First-principles data

Within LAK, Ta2HfSi2 (P4/mbm) is found to have an electronic DOS in a window of about ±0.4 eV centered on the Fermi energy of 0.246 states/eV per atom.
Within EAM (force field), Fe2Pd6Cu (Fmmm) (remark: without LO-TO splitting) is found to have a highest Γ-point phonon frequency of 227 cm-1.
Hg2Cd2SeTe2S (Cm) was studied in SevenNet-0+D3(BJ) (machine-learned potential), where its heat of formation equals -0.31 eV per atom.
Within HISS, the (010) surface of LiO3 (Imm2) (5.0 Å film) is found to have a work function φ of 7.07 eV.